First-principles data

* Cs<sub>14</sub>(Te<sub>3</sub>)(PO<sub>4</sub>)<sub>4</sub> (P1), (011) facet: DFT-r2SCAN specific surface energy 0.19 J m-2
* MnO (P6<sub>3</sub>/mmc), (20-21) facet: r2SCAN+U (remark: may be polar) specific surface energy 1.18 J m-2
* Fe3Si4B (I4/mcm), (114) surface: DFT-r2SCAN specific surface energy 1.29 J m-2
* NaFeO<sub>2</sub> (R3), (10-11) facet: DFT-r2SCAN (remark: may be polar) specific surface energy 0.81 J m-2
* V<sub>2</sub>BeP (P2<sub>1</sub>/m), (012) facet: DFT-r2SCAN specific surface energy 2.09 J m-2
* Si<sub>2</sub>O<sub>3</sub>F<sub>2</sub> (P6mm), (10-12) facet: DFT-r2SCAN (remark: may be polar) specific surface energy 1.05 J m-2
* CsZr<sub>3</sub>F<sub>13</sub> (R-3m), (0001) facet: r2SCAN+rVV10 specific surface energy 0.25 J m-2
* NbWFe<sub>4</sub> (P6<sub>3</sub>mc), (10-11) facet: DFT-r2SCAN specific surface energy 2.87 J m-2
* Co<sub>3</sub>Si (Cmcm), (110) facet: DFT-r2SCAN specific surface energy 2.07 J m-2
* Mn<sub>3</sub>Be<sub>3</sub>C (Fd-3m), (111) facet: DFT-r2SCAN specific surface energy 2.09 J m-2
* FeRu<sub>2</sub>B (P6<sub>3</sub>/mmc), (10-10) facet: DFT-r2SCAN specific surface energy 2.58 J m-2
* Li<sub>2</sub>AgBi (Pnma), (201) facet: r2SCAN+D4 specific surface energy 0.54 J m-2
* chalcopyrite AgGaSe<sub>2</sub>, (102) facet: DFT-r2SCAN specific surface energy 0.38 J m-2
* SrGdMnFeO<sub>6</sub> (P2<sub>1</sub>), (11-2) facet: r2SCAN+U (remark: may be polar) specific surface energy 1.39 J m-2
* LiAuTe (F-43m), (311) facet: r2SCAN+rVV10 specific surface energy 0.54 J m-2
* Tl<sub>6</sub>Se<sub>2</sub>S (R-3), (0001) facet: r2SCAN+rVV10 specific surface energy 0.18 J m-2